r2SCAN+rVV10 gives a NbS2 contact to SnS monolayer an unrelaxed separation energy per unit area of 0.483 J/m², an interfacial separation d_int of 2.85 Å, a work function Φ of the contact of 6.28 eV and a vacuum level shift on adding the 2D layer of -1.29 eV.
r2SCAN+rVV10 gives the Ia-3 Gd2O3 (110)/Pm-3m TlCl (110) interface a work of separation of 1.11 J/m², a shortest nearest-neighbour distance across the interface of 2.55 Å and an interface dipole potential step ΔV of -1.40 eV.
r2SCAN+rVV10 with HSE06 band edges gives a ZrTe2 contact to α-In2Se3 monolayer (octahedral In down) (remark: this method failed a lab check: a barrier's change between two contacts, against spectra) a φBn of -0.105 eV and a φBp of 1.64 eV.
r2SCAN+rVV10 predicts that the Im-3m Nb (100)/Fm-3m HfN (100) interface has a work of separation of 4.71 J/m², a shortest nearest-neighbour distance across the interface of 2.24 Å and a Φ(Nb) − Φ(HfN) of 1.80 eV.
r2SCAN+rVV10 gives W(110) on AlF3(11−20) (rhombohedral trifluoride structure) (remark: this method failed a lab check: a work of adhesion's change between two substrates) a work of separation of 0.640 J/m², a work of adhesion (capped at twice the metal surface energy) of 0.638 J/m² and a θc of 147 °.
r2SCAN+rVV10 with HSE06 band edges gives a Fm-3m Li2S (110)/Immm LiC (101) stack a VBO (Li2S − LiC) of 1.33 eV and a CBO (Li2S − LiC) of 1.01 eV.
r2SCAN+rVV10 gives the Pm-3m BaSnO3 (100)/P42/mnm GeO2 (100) interface a work of separation of 1.08 J/m², a shortest nearest-neighbour distance across the interface of 1.93 Å and an interface dipole potential step ΔV of -2.27 eV.
HSE06 + SOC gives Al0.375Ga0.625P/AlP on GaP(001) a CBO (AlP − Al0.375Ga0.625P) of -0.391 eV, a VBO (Al0.375Ga0.625P − AlP) of 0.380 eV, a computed band gap Eg of Al0.375Ga0.625P of 2.21 eV and a computed band gap Eg of AlP of 2.20 eV.
r2SCAN+rVV10 predicts that the F-43m InSb (110)/F-43m TiCoSb (110) interface has a work of separation of 1.44 J/m², a shortest nearest-neighbour distance across the interface of 2.42 Å and an interface dipole potential step ΔV of 0.0314 eV.
r2SCAN+rVV10 with HSE06 band edges gives a R-3m Bi2Se3 (0001)/R-3m KNdTe2 (0001) stack (remark: 4f levels left out) a VBO (Bi2Se3 − KNdTe2) of -1.56 eV and a CBO (Bi2Se3 − KNdTe2) of -2.93 eV.
HSE06 + SOC predicts that InAs/CdSe, (110) orientation, at the in-plane lattice constant of InAs has a VBO (InAs − CdSe) of 0.800 eV, a computed band gap Eg of InAs of 0.300 eV and a computed band gap Eg of CdSe of 1.38 eV.
r2SCAN+rVV10 predicts that the P63/mmc MoSe2 (0001)/Pa-3 PtAs2 (110) interface has a work of separation of 0.361 J/m², a shortest nearest-neighbour distance across the interface of 2.90 Å and an interface dipole potential step ΔV of -0.0747 eV.